Computed values

When V_Te^{0} (next to 2 Hg and 2 Zn) in Hg3Zn3Se4Te2 (Cm) (36-atom cell, from the pure elements) is calculated with rev-vdW-DF2 (remark: doubtful: it includes the strain energy of another functional's geometry), the defect formation enthalpy ΔH_f is 0.9 eV.

When intermetallic MgLa2Pt3Sn4 (C222) is calculated with r2SCAN, the electronic DOS in a window of about ±0.4 eV centered on the Fermi energy is 0.371 states/eV per atom.

When a (101) slab of Rh3Si (rhodium silicide) (I4/mcm) (10.8 Å film) is calculated with MACE-MPA-0 (machine-learned potential), the surface formation energy is 2.0 J/m2.

When the (001) surface of SrSnF6 (Fm-3m) (8.7 Å film) is calculated with r2SCAN, the surface formation energy is 0.3 J/m2.